DFT results

[r2SCAN-D4//ωB97X-D3(BJ)] reaction Mo(CO)₂(NO)(g) → Mo(CO)(NO)(g) + CO(g) (remark: not checked against measurements; a ground state's spin is unsure): BDE at 0 K = 1.93 eV
[B2GP-PLYP-D3(BJ)//ωB97X-D3(BJ)] gaseous Ga(EtCp)Me, name: (ethylcyclopentadienyl)(methyl)gallium (remark: not checked against measurements): vertical ionisation energy (VIE) = 6.62 eV, AIE = 5.18 eV, vertical electron affinity EA_v = 0.77 eV, electron affinity (adiabatic, anion rearranged) = 1.64 eV, vertical detachment energy (VDE) of the structurally rearranged anion = 2.30 eV
[transition-state theory on r2SCAN+rVV10] bare copper(111), reaction Hf(NMe2)4 → Hf(NMe2)3* + NMe2* (Hf(NMe2)4 = tetrakis(dimethylamido)hafnium) at a full inhibitor layer of butylphosphonic acid (bound by BuPO3H2 → PC4H10O3* + ½ H2; 5.4 per nm²), 1.48 nm² cell, gas at 10 Pa (remark: not checked against measurements; a surface atom is drawn up, over an unknown barrier; from a constrained structure, not a true saddle; its electronic state is in doubt; the final products' energy is unknown; with estimated vibrations): log10 of the net turnover frequency in s⁻¹ at 150 °C, neglecting competing reactions = -50.2, log10 of the net turnover frequency in s⁻¹ at 250 °C, neglecting competing reactions = -41.6, log10 of the net turnover frequency in s⁻¹ at 350 °C, neglecting competing reactions = -35.8
[B3LYP-D4/C-PCM with no outer waters] [In(C₃H₁₁N₂)(OH)(H₂O)₄]³⁺(aq), octahedral, singlet, ligand bound by 1 amine N, protonated at amine N; ligand, in any protonation state: 1,3-diaminopropane: d(In–N_amine) = 2.233 Å, In–OH distance = 2.072 Å, shortest In–O(water) distance = 2.256 Å, d_max(In–OH2) = 2.265 Å
[ωB97M-V//r2SCAN+rVV10] amorphous Al2O3 with 7.2 OH per nm², reaction O-H* + Hf(OtBu)4 → O-Hf(OtBu)3* + tBuOH (Hf(OtBu)4 = tetrakis(tert-butoxo)hafnium), 2.22 nm² cell (remark: r2SCAN+rVV10 missed its lab check on barriers; an approximate top, which may be no true saddle; includes a surface proton's move; one patch of a glass that a learned potential made; other bonds change too; the slab has a lower form): barrier height measured from the adsorbed state = 0.20 eV
[LAK on r2SCAN geometries] amorphous ternary oxide containing gallium and zinc in a mole ratio of 5 to 1, Ga atom (bonded to 4 O; 3.75 Å from the defect) at an O vacancy holding two H (charge +2; as one H on metal and a hydroxyl; the missing O was bonded to 3 Ga; nearest metals Ga at 1.8 Å, Ga at 1.9 Å, Ga at 2.2 Å, Ga at 3.4 Å and Ga at 3.7 Å) (remark: such values missed their lab check; a learned potential made the glass): C_Q(⁷¹Ga) = -18.3 MHz
[DD-PBE0 on HSE06 geometries] hafnon (HfSiO₄), antisite Si on the Hf sublattice, charge +1, spin 1/2, about C1 symmetry, nucleus: O with 1 Si at 1.67 Å and 1 Hf at 2.15 Å, with the most spin (remark: a lower, rearranged state exists): ¹⁷O A_iso = -52.5 MHz, anisotropic part b of the ¹⁷O hyperfine interaction (A∥ = a_iso + 2b) = -119 MHz, C_Q(¹⁷O) = -13.2 MHz, spin density integrated over the atom's Voronoi cell = 0.766 electrons
[r2SCAN-D4//ωB97X-D3(BJ)] gas-phase dissociation TiCl3(NMe2) → TiCl3 + NMe2 (remark: not checked against measurements): BDE at 0 K = 3.18 eV